* monoclinic (P21/c) HfO2 with Nb on 12.5% of cation sites and N on 6.25% of anion sites, stress-free, one quasi-random Hf28Nb4O60N4 cell: GGA-PBEsol (remark: not checked against measurements) mean optical permittivity 5.47
* F interstitial in amorphous InGaZnO4 (cooling rate 270 K/ps), at a site where it rests at charge -1 as a fluoride ion, with F bonded to Zn at 1.99 Å, In at 2.09 Å, Zn at 2.36 Å, Fermi level at the conduction band minimum, against ½F2: r²SCAN (remark: a learned potential made the glass; not checked against measurements; one site in one model) formation energy (charge -1) -3.19 eV
* Si(100)-(2×1) slab fully H-capped at the dimers, one H per dimer atom, etch step (*Si)2Si(OH)2 + H2O(g) + H2O(g) → (*Si)Si(OH)3 + *SiH + H2O(g) (H2O breaking the Si-Si back bond, with a second H2O as the proton's relay; once the site has reacted with 1 H2O), 1.18 nm² cell: transition-state theory on HSE06-D3(BJ)//r²SCAN+rVV10 with a CCSD(T) cluster correction (remark: r2SCAN+rVV10 missed its lab check on barriers) log10 of the rate constant of crossing the barrier in s⁻¹ (from the adsorbed state, 25 °C) -14.6, log10 of the rate constant of crossing the barrier in s⁻¹ (from the adsorbed state, 250 °C) -3.6, log10 of the rate constant of crossing the barrier in s⁻¹ (from the adsorbed state, 600 °C) 2.2
* gaseous AlMe2(OSiMe3): PBE0-D3(BJ) Al-C distance (centre to ligand) 1.946 Å, Al-O distance (centre to ligand) 1.691 Å, intrinsic atomic orbital charge on the central Al 1.28 e, Bader charge on the central Al 2.37 e
* Cu2O (space group Pn-3m), vacancy of O next to interstitial H, charge +1, D2d but nearly Td symmetry: HSE06 at r²SCAN's lattice (remark: the H fills the vacancy) mean distance from H to 4 Cu neighbours (for the defect's H, 72-site cell, one k-point) 1.646 Å
* hydrolysis of the Si–O bond in the SiO2 cluster model Si(OH)2F-OSi(OH)3 by H2O in aqueous solution, 3 further explicit waters, in pure water, associative path: DLPNO-CCSD(T)/CBS//B3LYP-D4 plus ωB97M-V/SMD solvation (remark: this method missed its lab check) Gibbs energy barrier at 25 °C (largest rise from the reactants or any minimum reached first) 61.8 kJ/mol, log10 of the Eyring rate per bond in s⁻¹ (25 °C, in pure water) 2.0
* gas-phase dissociative electron attachment e⁻ + GaMe3(C2H4) → GaMe2(C2H4) + CH3⁻: ωB97M-V//ωB97X-D3(BJ) (remark: not checked against measurements) thermochemical threshold energy at 0 K 2.71 eV
* substitutional Hf on the S site in freestanding 1T-HfS2 monolayer: r²SCAN+rVV10 (remark: such values missed their lab check) transition level above valence band (+2/+1) 0.82 eV, transition level below conduction band (+2/+1) 0.81 eV, transition level relative to the vacuum level (+2/+1) -5.89 eV, transition level above valence band (+1/0) 1.24 eV, transition level below conduction band (+1/0) 0.38 eV, transition level relative to the vacuum level (+1/0) -5.46 eV
* 2H-molybdenum(IV) sulfide (space group P63/mmc), Ge at the S position, with the pure elements as reservoirs: rev-vdW-DF2 with HSE06 band edges (remark: not checked against measurements) formation energy with Fermi level in mid gap 2.75 eV, most stable charge with Fermi level in mid gap -1 e
* Si substituting for Ti at the asymmetric 82° grain boundary (-1 3 -2)/(-1 0 1) in C54 TiSi2, lowest arrangement found, 4.97 antisite atoms per nm², with a the shortest axis and c the longest: r²SCAN + Landauer transport (remark: this method missed its lab check on pure metals' clean boundaries) specific resistance 2.53 fΩ m², mean electron reflection probability (incident from the (-1 3 -2) grain) 61.3 %, mean electron reflection probability (incident from the (-1 0 1) grain) 62.2 %, Landauer conductance per area 0.2436 ×10¹⁵ S/m²
* Ge(111), with one H on each top Ge atom, etch step (*Ge)2GeF2 + HF(g) → (*Ge)GeF3 + *GeH (HF breaking the Ge-Ge back bond; once the site has reacted with 1 HF), 1.25 nm² cell: r²SCAN+rVV10 (remark: this method missed its lab check on barriers) activation barrier (from the adsorbed state) 1.60 eV, transition-state energy (relative to the separated reactants) 1.16 eV, reverse barrier 1.26 eV
* the reaction CHCC* → CH* + C2* on Si-terminated CoSi2(111): RPBE//rev-vdW-DF2 activation barrier from the adsorbed reactant 1.28 eV
* gaseous AsCl3: PBE0-D3(BJ) dipole moment 1.55 D, HOMO energy -8.65 eV, calculated HOMO-LUMO gap 6.75 eV, zero-point energy 10.1 kJ/mol, standard entropy at 298 K 327 J/(mol K), harmonic wavenumber of the strongest infrared band 393 cm-1
* a-Al2O3 with an OH site density of 7.2 sites/nm², reaction O-H* + MoCl5 → O-MoCl4* + HCl at a full inhibitor layer of ethanol (bound by EtOH + OH* → C2H5O* + H2O; 5.4 per nm²), less one molecule per cell,, 1.11 nm² cell: optB88-vdW//r²SCAN+rVV10 (remark: not checked against measurements; one patch of a glass that a learned potential made; the slab has a lower form) reaction energy (from the separated reactants to the separated products) -0.67 eV
* amorphous In-Ga-Zn oxide (In:Ga:Zn = 2:1:2), In atom (neighbours O at 2.01, 2.06, 2.16 and 2.22 Å; nearest metal Zn at 3.02 Å; 2.54 Å from the defect) at an O vacancy (charge +2; the missing O was bonded to 3 In; nearest metals In at 2.5 Å, In at 2.5 Å, In at 2.5 Å, In at 3.3 Å and Zn at 3.4 Å): HSE06 on r²SCAN geometries (remark: such values missed their lab check, which had only other elements; a learned potential made the glass; includes a lasting rearrangement of the glass) quadrupole coupling C_Q of ¹¹⁵In 675 MHz, field-gradient asymmetry η 0.61
* Hf(OiPr)4 adsorbed on bare W(110), coverage 0.67 per nm², intact: r²SCAN+rVV10 (remark: this method missed its lab check; counts from the monomer, though the vapour can be largely dimers) adsorption energy (negative if bound) -3.99 eV
* gas-phase ion-pair formation e⁻ + Ir(thd)(CO)2 → Ir(thd)(CO)⁻ + CO⁺ + e⁻, thd: 2,2,6,6-tetramethyl-3,5-heptanedionato: r²SCAN-D4//ωB97X-D3(BJ) (remark: not checked against measurements) thermochemical threshold energy at 0 K 15.33 eV
* gallium(III) nitride (space group P63mc), Ga-site Y at an IDB* on the (10-10) plane, charge 0: PBEsol on r²SCAN geometries (remark: not checked against measurements) segregation energy (on the site nearest the fault plane, negative if bound) -0.149 eV
* a shorted capacitor of wurtzite AlN (0001) between Ti-ended TiC(111) electrodes, 8 cation planes thick, rock-salt TiC strained to fit the film, abrupt single-domain model: LDA on r²SCAN+rVV10 geometries (remark: the same calculation in r2SCAN+rVV10 missed its lab check; includes any change in the interface's bonding) change in the electron barrier on polarization switching (pointing away from the electrode minus toward it) -0.70 eV
* Cl in place of one N atom 2.4 Å below the N-terminated ε-TaN(10-11) surface: RPBE on rescaled rev-vdW-DF2 geometries (remark: the same calculation in rev-vdW-DF2 missed its lab check on pure metals; metastable, as the impurity lies over 1 eV lower away from the site) substitution energy (Cl taken from gaseous HCl minus ½ H2, N returned to gaseous NH3 minus 3/2 H2) 5.50 eV, segregation energy (from the like site 4.8 Å deep, negative if this site is favored) -0.26 eV
* the gas-phase dissociation Co(SiH3)(CO)3⁻ → Co(CO)3 + SiH3⁻: ωB97M-V//ωB97X-D3(BJ) (remark: not checked against measurements; the double hybrid and the other functionals disagree) dissociation energy at 0 K 2.60 eV
* a 5-atom Ta cluster on monolayer WS2, lowest form found, unreacted with the surface: r²SCAN+rVV10 (remark: this method missed its lab check; a much lower form may have been missed; rests on an intact structure that is metastable against reacting with the surface) energy to split into adsorbed clusters of 3 and 2 atoms 5.12 eV
* NiAsSe (space group P213), r2SCAN structure: r²SCAN mean Fermi velocity 4.16 ×10⁵ m/s
* surface-bound Al(N(CH3)2)3 on NiAl (110), Al/Ni-terminated: rev-vdW-DF2 (remark: this method missed its lab check on binding energies) harmonic free energy of adsorption at 10 Pa (200 °C) -1.04 eV, harmonic free energy of adsorption at 10 Pa (300 °C) -0.73 eV, harmonic free energy of adsorption at 10 Pa (400 °C) -0.42 eV